Calculated properties

1. PdMn3 (P-4m2, No. 115): r2SCAN+DMFT at 600 K with a fixed double counting resistivity's change with a tenth of the assumed scattering rate 3 %, paramagnet's power factor at 600 K by DMFT 0.0 μW/(cm K²), paramagnet's electronic thermal conductivity at 600 K by DMFT 10.4 W/(m K)
2. Fe3GaGe2 (P6/mmm): r2SCAN+DMFT at 600 K with a fixed double counting resistivity's change with a tenth of the assumed scattering rate 13 %, paramagnet's electronic thermal conductivity at 600 K by DMFT 12.3 W/(m K)
3. Ni5Fe4 (I4/mmm, No. 139), double counting: fixed, bands: r2scan, kelvin: 600: r2SCAN+DMFT at 600 K with a fixed double counting resistivity's change with a tenth of the assumed scattering rate 8 %, paramagnet's power factor at 600 K by DMFT 0.2 μW/(cm K²), paramagnet's electronic thermal conductivity at 600 K by DMFT 18.8 W/(m K)
4. Fe3Mn13 (Amm2, No. 38): r2SCAN+DMFT at 600 K with a fixed double counting resistivity's change with a tenth of the assumed scattering rate 4 %, paramagnet's power factor at 600 K by DMFT 0.1 μW/(cm K²), paramagnet's electronic thermal conductivity at 600 K by DMFT 13.3 W/(m K)
5. ScMn6Si6 (P6/mmm), j: 1.0, double counting: fixed, bands: r2scan, kelvin: 600: r2SCAN+DMFT at 600 K with J = 1 eV and a fixed double counting resistivity's change with a tenth of the assumed scattering rate 6 %, paramagnet's power factor at 600 K by DMFT 0.1 μW/(cm K²), paramagnet's electronic thermal conductivity at 600 K by DMFT 8.8 W/(m K)
6. inverse Heusler AlCoFe2: r2SCAN+DMFT at 600 K with a fixed double counting resistivity's change with a tenth of the assumed scattering rate 1 %, paramagnet's power factor at 600 K by DMFT 1.3 μW/(cm K²), paramagnet's electronic thermal conductivity at 600 K by DMFT 7.3 W/(m K)
7. NiMn3Nb2 (P63/mmc, No. 194): r2SCAN+DMFT at 600 K with a fixed double counting resistivity's change with a tenth of the assumed scattering rate 71 %
8. Ga5Co4Mn (P4/mmm, No. 123): r2SCAN+DMFT at 600 K with a fixed double counting resistivity's change with a tenth of the assumed scattering rate 29 %, paramagnet's electronic thermal conductivity at 600 K by DMFT 13.7 W/(m K)
9. AlCo3Mn2 (P-3m1, No. 164), double counting: fixed, bands: r2scan, kelvin: 600: r2SCAN+DMFT at 600 K with a fixed double counting resistivity's change with a tenth of the assumed scattering rate 3 %, paramagnet's power factor at 600 K by DMFT 0.7 μW/(cm K²), paramagnet's electronic thermal conductivity at 600 K by DMFT 8.4 W/(m K)
10. NdMn6Ge6 (P6/mmm): r2SCAN+DMFT at 600 K with a fixed double counting resistivity's change with a tenth of the assumed scattering rate 3 %, paramagnet's power factor at 600 K by DMFT 0.1 μW/(cm K²), paramagnet's electronic thermal conductivity at 600 K by DMFT 7.4 W/(m K)
11. Heusler FeCo2Ge (Fm-3m, No. 225): r2SCAN+DMFT at 600 K with a fixed double counting resistivity's change with a tenth of the assumed scattering rate 10 %, paramagnet's power factor at 600 K by DMFT 10.4 μW/(cm K²), paramagnet's electronic thermal conductivity at 600 K by DMFT 10.1 W/(m K)
12. layered perovskite Sr2RuO4 (I4/mmm), double counting: following, bands: r2scan, kelvin: 600: r2SCAN+DMFT at 600 K resistivity's change with a tenth of the assumed scattering rate 37 %, paramagnet's electronic thermal conductivity at 600 K by DMFT 6.1 W/(m K)
13. BeFe2 (I4/mcm, No. 140), u: 6.3, j: 0.4, double counting: fixed, bands: r2scan, kelvin: 600: r2SCAN+DMFT at 600 K with U = 6.3 eV, J = 0.4 eV and a fixed double counting resistivity's change with a tenth of the assumed scattering rate 61 %
14. LaFe9Si4 (I4/mcm): r2SCAN+DMFT at 600 K with a fixed double counting resistivity's change with a tenth of the assumed scattering rate 9 %, paramagnet's power factor at 600 K by DMFT 0.0 μW/(cm K²), paramagnet's electronic thermal conductivity at 600 K by DMFT 11.9 W/(m K)
15. La2Fe2Co15 (R-3m): r2SCAN+DMFT at 600 K with a fixed double counting resistivity's change with a tenth of the assumed scattering rate 11 %, paramagnet's power factor at 600 K by DMFT 0.0 μW/(cm K²), paramagnet's electronic thermal conductivity at 600 K by DMFT 17.6 W/(m K)
16. Mn2ScSiC (Cmcm, No. 63): r2SCAN+DMFT at 600 K with a fixed double counting resistivity's change with a tenth of the assumed scattering rate 29 %, paramagnet's electronic thermal conductivity at 600 K by DMFT 9.9 W/(m K)
17. ScFeCo2 (R-3m): r2SCAN+DMFT at 600 K with a fixed double counting resistivity's change with a tenth of the assumed scattering rate 7 %, paramagnet's power factor at 600 K by DMFT 0.1 μW/(cm K²), paramagnet's electronic thermal conductivity at 600 K by DMFT 13.4 W/(m K)
18. NiCo3 (P63/mmc, No. 194): r2SCAN+DMFT at 600 K with a fixed double counting resistivity's change with a tenth of the assumed scattering rate 26 %, paramagnet's electronic thermal conductivity at 600 K by DMFT 34.5 W/(m K)
19. Co3FeGe (Cmcm, No. 63): r2SCAN+DMFT at 600 K with a fixed double counting resistivity's change with a tenth of the assumed scattering rate 5 %, paramagnet's power factor at 600 K by DMFT 0.5 μW/(cm K²), paramagnet's electronic thermal conductivity at 600 K by DMFT 10.6 W/(m K)
20. FeMnB2 (Amm2, No. 38): r2SCAN+DMFT at 600 K with a fixed double counting resistivity's change with a tenth of the assumed scattering rate 17 %, electrons' thermal conductivity at 600 K by DMFT 14.54 W/(m K)
21. Bi2Fe (I4/mcm, No. 140): r2SCAN+DMFT at 600 K with a fixed double counting resistivity's change with a tenth of the assumed scattering rate 5 %, paramagnet's power factor at 600 K by DMFT 0.0 μW/(cm K²), paramagnet's electronic thermal conductivity at 600 K by DMFT 12.5 W/(m K)
22. Sn4Mn6TbGe2 (P6/mmm, No. 191): r2SCAN+DMFT at 600 K with a fixed double counting resistivity's change with a tenth of the assumed scattering rate 1 %, paramagnet's power factor at 600 K by DMFT 0.1 μW/(cm K²), paramagnet's electronic thermal conductivity at 600 K by DMFT 6.4 W/(m K)
23. Sr5Ti5O13 (P4/m), double counting: fixed, bands: r2scan, kelvin: 600: r2SCAN+DMFT at 600 K with a fixed double counting resistivity's change with a tenth of the assumed scattering rate 59 %
24. MnMo5 (P4/mmm, No. 123), double counting: fixed, bands: r2scan, kelvin: 600: r2SCAN+DMFT at 600 K with a fixed double counting resistivity's change with a tenth of the assumed scattering rate 66 %
25. AlFeMn (P4/nmm, No. 129): r2SCAN+DMFT at 600 K with a fixed double counting resistivity's change with a tenth of the assumed scattering rate 5 %, electrons' thermal conductivity at 600 K by DMFT 9 W/(m K)
26. ScCo6Ge6 (P6/mmm): r2SCAN+DMFT at 600 K with a fixed double counting resistivity's change with a tenth of the assumed scattering rate 85 %
27. Fe4ErGe2 (Pnnm, No. 58): r2SCAN+DMFT at 600 K with a fixed double counting resistivity's change with a tenth of the assumed scattering rate 1 %, paramagnet's electronic thermal conductivity at 600 K by DMFT 8.1 W/(m K)
28. Heusler VCo2Si: r2SCAN+DMFT at 600 K with a fixed double counting resistivity's change with a tenth of the assumed scattering rate 50 %
29. LaCo2AsN (Cmcm): r2SCAN+DMFT at 600 K with a fixed double counting resistivity's change with a tenth of the assumed scattering rate 56 %
30. Fe2Co3Ga (P-3m1): r2SCAN+DMFT at 600 K with a fixed double counting resistivity's change with a tenth of the assumed scattering rate 5 %, paramagnet's power factor at 600 K by DMFT 1.2 μW/(cm K²), paramagnet's electronic thermal conductivity at 600 K by DMFT 10.0 W/(m K)
31. Zn2Fe6C (P4/mmm, No. 123): r2SCAN+DMFT at 600 K with a fixed double counting resistivity's change with a tenth of the assumed scattering rate 9 %, paramagnet's power factor at 600 K by DMFT 0.0 μW/(cm K²), paramagnet's electronic thermal conductivity at 600 K by DMFT 11.4 W/(m K)
32. Ga5Mn2Ti (I4/mmm, No. 139): r2SCAN+DMFT at 600 K with a fixed double counting resistivity's change with a tenth of the assumed scattering rate 3 %, paramagnet's power factor at 600 K by DMFT 0.0 μW/(cm K²), electrons' thermal conductivity at 600 K by DMFT 8.22 W/(m K)